r2SCAN gives Sc6O2N (R-3, No. 148) a resistivity times mean free path along worst axis of 54.4 ×10⁻¹⁶ Ω m². r2SCAN predicts that Ti4CuZnC2 (P-6m2) has a resistivity times mean free path along worst axis of 61.3 ×10⁻¹⁶ Ω m² and a spin polarisation of current of 13 %.